Calculated properties

r2SCAN with semicore states predicts that a Zn atom (bonded to 4 O at 1.97 to 2.05 Å) in a-InGaZnO$_{4}$ (low density, 5.53 g/cc) (pristine structure from quench run 3) (remark: such values missed their lab check; a learned potential made the glass) has a quadrupole coupling C_Q of ⁶⁷Zn of 24.6 MHz.